First-principles data

| formula | system | functional | remark | zero-point correction to the reaction energy (from the separated reactants to the product) [eV] |
|---|---|---|---|---|
| Si(111) terminated with one H per outermost Si atom | etch step (*Si)2SiBr2 + Br2(g) → (*Si)SiBr3 + *SiBr (Br2 breaking the Si-Si back bond; once the site has reacted with 1 HBr), simulation cell with a 1.15 nm² cross-section parallel to the surface | r²SCAN+rVV10 | a ligand bridges two atoms, which the equation doesn't show; other bonds change too | 0.00 |